Calculated properties

rev-vdW-DF2//r²SCAN+rVV10 predicts that the reaction [CHO2]* + HfCl4 → Cl* + [CHO2]HfCl3* at a full inhibitor layer of HCOOH (bound by HCOOH → CHO2* + ½ H2; 7.6 per nm²) on bare Ru(0001) surface (supercell area of 1.57 nm²) (remark: not checked against measurements; the top may be a constrained point on the way into the layer) has a transition-state energy referenced to the reactants at infinite separation of -0.23 eV.
r²SCAN+rVV10 gives the reaction O-H* + Hf(MeCp)2Me(OMe) → O-Hf(MeCp)2(OMe)* + CH4 (Hf(MeCp)2Me(OMe) = methoxo(methyl)bis(methylcyclopentadienyl)hafnium) at a full inhibitor layer of butylphosphonic acid (bound by BuPO3H2 + OH* → PC4H10O3* + H2O; 3.4 per nm²) on non-crystalline SiO2 with 4.1 surface OH groups per square nanometer (supercell area of 1.45 nm²) (remark: not checked against measurements; from a constrained structure, not a true saddle; one patch of a glass that a learned potential made; the slab has a lower form) a transition-state energy referenced to the reactants at infinite separation of 3.72 eV, an activation energy from the adsorbed state of 4.73 eV and a shift of the transition-state energy by the inhibitor, inhibited less uninhibited surface, each at its best site of 4.45 eV.
optB88-vdW//r²SCAN+rVV10 gives the reaction [C2H3O2]* + Hf(NMe2)4 → NMe2* + [C2H3O2]Hf(NMe2)3 (Hf(NMe2)4 = tetrakis(dimethylamido)hafnium) at a full inhibitor layer of acetic acid (bound by AcOH + NH2* → C2H3O2* + NH3; 4.3 per nm²) on amorphous Si3N4 with 4.3×10¹⁴ cm⁻² NH2 and 4.3×10¹⁴ cm⁻² NH (supercell area of 1.16 nm²) (remark: not checked against measurements; an unconfirmed saddle; its edge-sharing tetrahedra may be unusually reactive; one patch of a glass that a learned potential made; the slab has a lower form) a transition-state energy referenced to the reactants at infinite separation of 0.65 eV and an activation energy from the adsorbed state of 1.74 eV.
rev-vdW-DF2//r²SCAN+rVV10 predicts that the reaction Mo(CO)6 → Mo(CO)5* + CO at a full inhibitor layer of butanoic acid (bound by nPrCOOH + OH* → C4H7O2* + H2O; 4.5 per nm²), less one molecule per cell, on non-crystalline Al2O3 with 7.2 surface OH groups per square nanometer (supercell area of 1.11 nm²) (remark: not checked against measurements; an unconfirmed saddle; one patch of a glass that a learned potential made; the reference layer relaxed to a lower form; the slab has a lower form) has a transition-state energy referenced to the reactants at infinite separation of 1.48 eV and an activation energy from the adsorbed state of 2.13 eV.
r²SCAN+rVV10 predicts that the reaction Mo(MeCp)(CO)2(NO) → O* + C8H7MoNO2* (Mo(MeCp)(CO)2(NO) = dicarbonyl(methylcyclopentadienyl)(nitrosyl)molybdenum) at a full inhibitor layer of butanethiol (bound by BuSH → C4H9* + S* + ½ H2; 2.7 per nm²) on bare W(110) (1.48 nm² cell) (remark: not checked against measurements; its electronic state is in doubt; the inhibitors move aside, over an unknown barrier; the top may be a constrained point on the way into the layer) has a transition-state energy referenced to the reactants at infinite separation of 0.22 eV.
r²SCAN on r²SCAN+rVV10 geometries predicts that the reaction Hf-O + H2O → Hf-OH + H-O of one molecule with one Hf-O bond in HfO2 glass (mean of representative bonds, n = 3) (remark: barely checked against measurements; a learned potential made the glass; probably about 0.2 eV too low, to judge by coupled cluster on molecules; the search is unsure in glasses with a metal; many such bonds gave no path; at some sites the attacked bond doesn't fully break; at some sites it includes a lasting rearrangement of the glass; at some sites a higher saddle may lie on the way) has a transition-state energy relative to the gas-phase molecule and pristine glass of 2.23 eV.
optB88-vdW//r²SCAN+rVV10 gives the reaction Ru(chd)(CO)3 → Ru(chd)(CO)2* + CO* (Ru(chd)(CO)3 = tricarbonyl(1,3-cyclohexadiene)ruthenium) at a full inhibitor layer of acetylacetone (enol) (bound by Hacac → C5H7O2* + ½ H2; 3.4 per nm²) on TiN (100), bare (supercell area of 1.78 nm²) (remark: not checked against measurements; from a constrained structure, not a true saddle) a transition-state energy referenced to the reactants at infinite separation of 2.69 eV and a shift of the transition-state energy by the inhibitor, inhibited less uninhibited surface, each at its best site of 3.43 eV.
rev-vdW-DF2//r²SCAN+rVV10 predicts that the reaction MoCl5 → MoCl4* + Cl* on monoclinic ZrO2(-111), hydroxylated (4.5 bridging OH per nm²) (supercell area of 1.33 nm²) (remark: r2SCAN+rVV10 missed its lab check on barriers; an unconfirmed saddle; other bonds change too; the saddle may be that of another motion) has a transition-state energy referenced to the reactants at infinite separation of -2.48 eV.
r²SCAN+rVV10 gives the reaction Hf(NMe2)4 → C8H23HfN4* + H* (by C-H scission; Hf(NMe2)4 = tetrakis(dimethylamido)hafnium) at a full inhibitor layer of butanethiol (bound by BuSH → C4H9S* + ½ H2; 5.9 per nm²) on bare Mo(110) surface (supercell area of 1.54 nm²) (remark: not checked against measurements; from a constrained structure, not a true saddle; the inhibitors move aside, over an unknown barrier) a transition-state energy referenced to the reactants at infinite separation of 5.45 eV, an activation energy from the adsorbed state of 6.06 eV and a shift of the transition-state energy by the inhibitor, inhibited less uninhibited surface, each at its best site of 8.69 eV.